{"compound": "substrate-free TiO₂ film (tetragonal rutile, P42/mnm) with (110) orientation and 6 layers of cations", "system": "Zn-doped on Ti sites in a 2×1 cell, 1 Zn and 1 O vacancy per 38 Å² cell, bare, dopants in the middle layers", "method": "r2SCAN+rVV10", "remark": "not checked against measurements", "site-averaged zinc effective coordination number": 4.8, "mean Zn bond distance [angstrom]": 1.975, "average Bader charge on the zinc atoms [e]": 1.38, "shortest Zn–V_O distance [angstrom]": 2.03, "mean per-bond change in bond vector at large distances from the dopants [angstrom]": 0.02}